HSE06+D3(BJ) gives ordered BiSbSe₀.₅S₀.₅Te₂ (space group P2/m) a formation energy of -0.27 eV/atom.
DFT (r2SCAN) gives ZrNbN₂ (space group Pmmn) a formation energy of -1.53 eV/atom.